DFT-PBEsol run on ScFeGa3 (space group Pm-3m), Zn_Ga (10-fold site), 1 in 18 finished: ΔE_sub = 0.37 eV
DFT-r2SCAN run on ZnSn2 (space group Fm-3m), Hg_Zn, 1 in 8 finished: ΔE_sub = 0.29 eV
DFT-HSE06 run on Pt5Zn4Ga (space group P4/mmm), (101) facet, 5.6 Å film (remark: doubtful) finished: workfunction = 4.44 eV
rMS-RPBEl run on Co4InSe8 (space group F-43m), neutral In_Co, 26-atom cell finished: near-Fermi-level density of states (DOS, window half-width ≈ 0.4 eV) = 0.489 states/eV per atom
HSE06+D3 run on HgPtCl6 (space group C2/m), isolated sheet, 1 layer finished: IP = 7.63 eV
DFT-HSE06 run on Sc3Zr3FeBi2 (space group P-62m), neutral Sc-on-Zr antisite, 27-atom cell (remark: doubtful: the cells may differ in a second way, such as a distortion that only some of them made, so their differences needn't come from the stated change) finished: near-Fermi-level density of states (DOS, window half-width ≈ 0.4 eV) = 0.637 states/eV per atom
DFT-HSE06 run on ordered Si0.5Sn0.5 (space group P-3m1), (10-10) facet, 11.0 Å film, hydrogen-capped finished: IP = 4.81 eV
BEEF-vdW run on ScVCr2O6 (space group R3), neutral H_i, 40-atom cell, from the pure elements (remark: doubtful: it includes the strain energy of another functional's geometry) finished: E_form = 1.22 eV
r²SCAN+D3(BJ)-ATM run on TiCu2Sb (space group P4/mmm), neutral Ti_Sb, 32-atom cell, from the pure elements finished: E_form = 1.25 eV
DFT-r2SCAN run on HgZnSeTe (space group Pm), neutral v_Te (next to 3 Hg and 1 Zn), 24-atom cell, from the pure elements finished: E_form = 1.38 eV
CHGNet 0.3.0 (machine-learned potential) run on Co3Si (space group Cmcm) finished: mean atomic volume = 10.8 Å³/atom
DFT-PBEsol run on Ga7Te10 (space group R32), Hg_Ga (site 1 of 3), 1 in 14 finished: ΔE_sub = 0.72 eV
DFT (LDA) run on CaZrO3, (010)-oriented film, about 10 Å thick (on the ordered crystal's own axes), with Sr for the outermost Ca finished: IP = 2.87 eV
DFT-PBEsol run on PuTe (space group Fm-3m), (110) facet, 4.3 Å film finished: workfunction = 3.44 eV
DFT (LDA) run on Ga4NP2As (space group Cm), Si substituting for P (site 2 of 4), 1 in 12 finished: calculated energy gap between occupied and unoccupied states = 0.000 eV
DFT-r2SCAN run on PtNi2 (space group I41/amd) finished: near-Fermi-level density of states (DOS, window half-width ≈ 0.4 eV) = 1.099 states/eV per atom, spin polarization near E_F = -72.92 %, largest single-site spin moment (m_max) = 0.950 Bohr magnetons
GAM run on ZrIrP (space group Pnma) finished: near-Fermi-level density of states (DOS, window half-width ≈ 0.4 eV) = 0.271 states/eV per atom
HISS+SOC run on Fr4OCl2, (100)-oriented film, about 14 Å thick (on the ordered crystal's own axes), with Rb for the outermost Fr finished: calculated energy gap = 1.81 eV
PBEsol+D3(BJ) run on stannite-type Ag2ZnSnS4, Cu_Ag, 1 in 8 finished: calculated energy gap between occupied and unoccupied states = 0.097 eV
DFT-HSE06 run on Mg3YRhNi7 (space group R3m), Au_Rh, 1 in 4 finished: ΔE_sub = 0.05 eV
PET-MAD-S 1.6 (machine-learned potential) run on SrPtAs (space group I41md), (110) facet, 13.6 Å film finished: surface formation energy = 0.82 J/m²
HISS run on Ni3Ge2 (space group R-3m), (0001) surface, 12.2 Å film (remark: doubtful: it includes the strain energy of another functional's geometry) finished: surface formation energy = 1.56 J/m²
r²SCAN+rVV10 run on Zr3Fe2Rh (space group P4/mmm) finished: near-Fermi-level density of states (DOS, window half-width ≈ 0.4 eV) = 0.674 states/eV per atom, spin polarization near E_F = 1.60 %, largest single-site spin moment (m_max) = 1.610 Bohr magnetons
r²SCAN+rVV10 run on Mg2MnCl6 (space group C2/m), isolated sheet, 1 layer finished: electron affinity χ = 3.76 eV